Crystal, Symmetry, Case, Functional, Lattice constant a [Å], Lattice constant c [Å], Mean distance from the doped site to its 4 nearest neighbours [Å], Change in volume per atom [%]
Bi3 Pt2 Sb1, R3̄, "Pb substitutional on Sb (Pb(Sb)), 1 in every 4 substituted", PBEsol, 9.354, 11.76, 2.865, 0.681